DFT results

Crystal, Case, Method, Remark, Result
InP, "substitutional carbon impurity at the indium site (C_In), uncharged, unpaired electrons: 1, C shifted off its ideal site", HSE06 (partly with r²SCAN force constants) + T-matrix, not checked against measurements; leaves out scattering by the defect's spin or reorientation, resonant phonon-scattering frequency 3.1 THz
"clean Ge(001)-2×1, strained by +1.5% in its plane", "reaction SiHCl3(g) → SiHCl2* + Cl* (dissociative adsorption; the two halves go to facing atoms of two dimer rows) at whichever two nearby dimer atoms give the lowest path (bare Ge and bare Ge), 2.64 nm² cell", r²SCAN+rVV10, -, zero-point correction to the activation barrier (from the adsorbed state) -0.01 eV; zero-point correction to the transition-state energy (relative to the separated reactants) 0.00 eV; zero-point correction to the adsorption energy before reaction 0.01 eV; zero-point correction to the reaction energy (from the separated reactants to the product) 0.01 eV
the gas-phase reaction Ru(iPr-amd)3 + H2O → Ru(OH)(iPr-amd)2 + HiPr-amd, "iPr-amd: N,N'-diisopropylacetamidinato", ωB97M-V//PBE0-D3(BJ), not checked against measurements; the saddle lies below the separated products; the barrier from the reactants' complex may be much higher, "activation enthalpy at 298 K (one step, from separated reactants) 58.3 kJ/mol; Gibbs energy of activation at 298 K and 1 bar (one step, from separated reactants) 110 kJ/mol; Gibbs energy of activation at 500 K and 1 bar (one step, from separated reactants) 144 kJ/mol; Gibbs energy of activation at 700 K and 1 bar (one step, from separated reactants) 176 kJ/mol"
δ-ZnCl2(100) surface, "vacancy left by removing a top Zn atom (originally bonded to 4 Cl) and 2 Cl, simulation cell with a 1.82 nm² cross-section parallel to the surface", HSE06-D3(BJ)//r²SCAN+rVV10, not checked against measurements, change in energy once the other metal atoms can change sites -0.80 eV
"InGaZnO4 (amorphous, bare surface)", "intact adsorbed H2S, adsorption density 0.86 nm⁻²", r²SCAN on r²SCAN+rVV10 geometries, "one small patch, and a learned potential made the glass; at best metastable, as a reacted form is lower", shift of the vacuum level by the adsorbate (relative to the adsorbate-free surface) -0.13 eV
4H-SiC, "sulfur-oxygen pair (S_C–O_C), 4H polytype, charge +2, C1 symmetry, local vibrational mode: the only one, in a phonon gap", DFT (r2SCAN), -, share of the mode's kinetic energy (on the defect's O) 0.58; share of the mode's kinetic energy (on a Si 1.75 Å from the defect's O) 0.14; share of the mode's kinetic energy (on a Si 1.76 Å from the defect's O) 0.09; angle of the motion from the c axis (for the defect's O) 37 degrees
"Sc–I pair (neutral atoms, isolated)", "lowest potential curve found, separated-atom asymptote set to zero", scalar-relativistic MP2, not checked against measurements, interaction energy (0.7 Å apart) 630.7 eV; interaction energy (0.8 Å apart) 401.4 eV; interaction energy (0.9 Å apart) 268.7 eV; interaction energy (1 Å apart) 183.9 eV; interaction energy (1.1 Å apart) 125.8 eV; interaction energy (1.2 Å apart) 85.24 eV
amorphous HfSiO4, "reaction Hf-O + HCl → Hf-Cl + H-O of one molecule with one Hf-O bond, at one 2.11 Å bond picked as typical, with the attacked Hf bonded to 6 O, and the leaving O to 1 Si and 2 Hf at angles of 92° and 135° to the bond", r²SCAN+rVV10, "barely checked against measurements; a learned potential made the glass; probably about 0.2 eV too low, to judge by coupled cluster on molecules; the search is unsure in glasses with a metal; the attacked bond doesn't fully break", transition-state energy (relative to the free gas and the empty glass) 1.01 eV; activation barrier (from the molecule's lowest state beside the bond) 0.06 eV
gas-phase reaction Se(OEt)2 → SeH(OEt) + MeCHO, -, transition-state theory on ωB97M(2)//PBE0-D3(BJ), not checked against measurements, log10 of the high-pressure rate constant in s⁻¹ (200 °C) -8.5; log10 of the high-pressure rate constant in s⁻¹ (300 °C) -4.7; log10 of the high-pressure rate constant in s⁻¹ (400 °C) -2.0
perovskite SrTiO3 with 1 Mg for Ti and 2 La for Sr in 4 formula units, "lowest arrangement found, stress-free, space group P1", r²SCAN+rVV10, not checked against measurements, mean bond length of Mg 2.038 Å; shortest bond of Mg 2.019 Å; effective coordination number of Mg 6; largest displacement of Mg from its ideal site 0.04 Å; largest displacement of O from its ideal site 0.36 Å
Cr(CO)6 adsorbed on bare Ru(0001), "coverage 0.99 per nm², reacted: split into CrC4O4 (on Ru) and 2 × CO (on Ru), 2 Cr-C bonds opened", rev-vdW-DF2, the same calculation in r2SCAN+rVV10 missed its lab check; other products may be lower, reactive adsorption energy from the gas (negative if exothermic) -3.76 eV
Ge2O≡Si• center near the interface of HfO2/SiO2 with Si0.75Ge0.25(001) coherently strained to Si, "0.4 Å into the Si0.75Ge0.25 from interface 4, the lower (001) face of Si0.75Ge0.25 against SiO2, total charge 0, reaction: among the atoms of Si-H + HCl, a step that breaks Si-H, O-H and Hf-Cl and forms Si-Cl and H-H", RPBE, one path at one site in one model; a more direct path may be much lower; the products have a lower arrangement; not checked against measurements, reverse barrier 0.85 eV